## Gd1 O8 Se2 Tl1 (P3̄m1)
r²SCAN results
effective density of states at the valence band edge at 300 K: 1.9e+21 cm^-3
valence-band separation E_v1 − E_v2 within the VBM spin channel: 0.00 eV
separation of the valence-band edges of the two spin channels: 0.00 eV

## Cs1 F2 N1 O4 S2 (P2₁/c)
HSE results
theoretical E_gap: 7.64 eV

## C₁₄H₁₄O₂S₂ (P1̄)
r²SCAN+rVV10 results
oxygen electric field gradient (V_zz): 14.4 ×10²¹ V/m²
oxygen electric field gradient (EFG) asymmetry parameter: 0.41
O NQCC (absolute value): 8.89 MHz
O NQR frequency ν_NQR (highest line): 2.59 MHz
sulfur electric field gradient (V_zz): -27.1 ×10²¹ V/m²
sulfur electric field gradient (EFG) asymmetry parameter: 0.63

## Fe5 Ge1 Ni6 (Immm)
r²SCAN results
C44: 108 GPa
C55: 113 GPa
C66: 116 GPa

## ZrPd4Pt (Cmmm)
r²SCAN results
density of states at the Fermi level with spin-orbit coupling: 0.40 per eV per atom

## Ag6 Ca1 La5 (Cmmm)
r²SCAN results
absorption cross section per unit volume of a small sphere in water from 400 to 700 nm: 29 μm²/μm³
absorption cross section per unit volume of a small sphere in water from 700 to 1350 nm: 8.3 μm²/μm³

## Li3Mg2SbO6 (C2/m)
r²SCAN results
mean Bader atomic volume of lithium: 3.1 Å^3
mean Bader atomic volume of magnesium: 4.5 Å^3
mean Bader atomic volume of antimony: 8.7 Å^3
mean Bader atomic volume of oxygen: 14.4 Å^3

## As1 Sc6 Se2 Te3 (C2/m)
r²SCAN results
mean atomic volume: 22.9 Å³/atom

## Sb2 Sc6 Se3 Sn1 (C2/m)
r²SCAN results
DOS(E_F): 0.36 per eV per atom

## HfNiCuAl (P-3m1)
r²SCAN results
5d orbital population per Hf atom (occupied states): 3.2
occupied Hf 5d band centre relative to E_F: -2.61 eV
3d orbital population per Ni atom (occupied states): 8.8
occupied Ni 3d band centre relative to E_F: -2.33 eV
3d orbital population per Cu atom (occupied states): 9.6
occupied Cu 3d band centre relative to E_F: -3.81 eV

## Be1 Hg1 Zr1 (Cmcm)
r²SCAN results
imaginary part of the interband dielectric function at 0.5 eV: 27
imaginary part of the interband dielectric function at 0.75 eV: 23
imaginary part of the interband dielectric function at 1 eV: 24
imaginary part of the interband dielectric function at 1.25 eV: 29
imaginary part of the interband dielectric function at 1.5 eV: 31
imaginary part of the interband dielectric function at 2 eV: 40

## Co2 Ga4 Zr3 (P6̄)
r²SCAN results
mean atomic volume: 16.1 Å³/atom

## Pt2 Rh1 Ti1 (P4/mmm)
r²SCAN results
Ti 3d partial density of states at the Fermi level per eV per Ti atom: 0.19
Rh 4d partial density of states at the Fermi level per eV per Rh atom: 0.99
Pt 5d partial density of states at the Fermi level per eV per Pt atom: 0.64

## Ca2Ni4GaP3 (P-4m2)
r²SCAN results
reflectivity for light of wavelength 450 nm: 36 %
reflectivity for light of wavelength 550 nm: 48 %
reflectivity for light of wavelength 633 nm: 53 %
reflectivity for light of wavelength 650 nm: 55 %

## Co1 Ge2 La1 Mg1 (I4̄m2)
HSE results
theoretical E_gap: 0.00 eV

## ε-TaN (P6̄2m)
r²SCAN results
density of states at the Fermi level with spin-orbit coupling: 0.08 per eV per atom
cohesive energy with SOC: 7.50 eV per atom
lab value: cohesive energy 7.8 eV per atom (hexagonal, atomization enthalpy at 298 K, thermochemical cycle)

## Ag1 F6 Ni1 Zn1 (C2/c)
r²SCAN+U results
mean Bader atomic volume of silver: 15.7 Å^3
mean Bader atomic volume of zinc: 8.6 Å^3
mean Bader atomic volume of nickel: 8.6 Å^3
mean Bader atomic volume of fluorine: 13.4 Å^3

## CoPO₄·H₂O (C2/c)
r²SCAN+U results
energy above the ground-state hull: 8 meV atom⁻¹
calculated density: 3.29 g/cm3

## C7H11Cl3O (P-1)
r²SCAN+rVV10 results
energy above the ground-state hull: 155 meV atom⁻¹
cohesive energy: 4.20 eV per atom
calculated density: 1.55 g/cm3

## Cs1 F3 Li2 (Cmcm)
r²SCAN results
density-of-states mass of conduction electrons: 0.57 m₀
300 K effective density of conduction-band states N_C: 1.1e+19 cm^-3
energy difference between the first and second conduction bands: 1.22 eV
valence-band hole effective mass: 11 m₀
m_dh*: 12 m₀
effective density of states at the valence band edge at 300 K: 9.8e+20 cm^-3

## Sr4AlSi3 (Pmm2)
r²SCAN results
absorption cross section per unit volume of a small sphere in water from 400 to 700 nm: 13 μm²/μm³
absorption cross section per unit volume of a small sphere in water from 700 to 1350 nm: 5.9 μm²/μm³

## Mn1 Nb1 O6 Sr2 (C2/c)
r²SCAN+U results
magnetization M: 0.00 μ_B/atom

## O24 P6 Pb1 Ti4 (R3̄)
r²SCAN results
shear modulus: 55.3 GPa
Young's modulus of elasticity: 131 GPa
Poisson ratio (ν): 0.18
calculated density: 3.52 g/cm3
modulus of hydrostatic compression: 63.3 GPa
A_U: 0.69

## Ca1 In2 Pd2 (P2₁/m)
r²SCAN results
width of the hyperbolic frequency range: 0.00 eV
average imaginary part of the interband relative permittivity (800–2500 nm): 28

## RbCuMnCl5 (C2/c)
r²SCAN+U+rVV10 results
4p orbital population per Rb atom (occupied states): 6.0
band center ε_4p − E_VBM of occupied Rb states: -9.27 eV
3d orbital population per Cu atom (occupied states): 9.4
band center ε_3d − E_VBM of occupied Cu states: -2.30 eV
3d orbital population per Mn atom (occupied states): 5.2
band center ε_3d − E_VBM of occupied Mn states: -3.36 eV

## Ca3Al2O6 (I4/mmm)
r²SCAN results
band gap pressure coefficient: 30.8 meV/GPa
theoretical slope of E_g versus the natural logarithm of volume: -4.60 eV
theoretical hydrostatic deformation potential of the lowest direct gap (dE/d ln V): -0.38 eV
modulus of hydrostatic compression: 149 GPa

## O6 Sb1 Sr2 Y1 (Fm3̄m)
r²SCAN results
4d orbital population per Y atom (occupied states): 1.4
band center ε_4d − E_VBM of occupied Y states: -2.57 eV
5s orbital population per Sb atom (occupied states): 0.6
band center ε_5s − E_VBM of occupied Sb states: -7.25 eV
5p orbital population per Sb atom (occupied states): 1.0
band center ε_5p − E_VBM of occupied Sb states: -4.15 eV

## Cu1 F6 Hf1 (C2/m)
r²SCAN shifted to the HSE06 gap results
long-wavelength refractive index: 1.42
ε_inf: 2.02
refractive index at 589 nm: 1.43
Δn (long-wavelength limit): 0.017
birefringence at a wavelength of 589 nm: 0.019
V_d: 88

## Co5 Ni5 Pt2 (C2/m)
r²SCAN results
density of states at the Fermi level with spin-orbit coupling: 0.67 per eV per atom
cohesive energy with SOC: 4.73 eV per atom

## Cd1 F8 Ge1 Na2 (Cmmm)
r²SCAN results
sodium electric field gradient (V_zz): 0.53 ×10²¹ V/m²
sodium electric field gradient (EFG) asymmetry parameter: 0.65
Na NQCC (absolute value): 1.33 MHz
Na NQR frequency ν_NQR (highest line): 0.709 MHz
cadmium electric field gradient (V_zz): -22.9 ×10²¹ V/m²
cadmium electric field gradient (EFG) asymmetry parameter: 0.59

## ordered Mg₀.₈Zn₀.₂Ag (P4/mmm)
r²SCAN results
real part ε_1 of the complex permittivity for 633 nm light: -7.7
imaginary relative permittivity (2nk) at 633 nm: 17

## B9 Li1 O15 Sr1 (R3c)
r²SCAN results
theoretical E_gap: 6.23 eV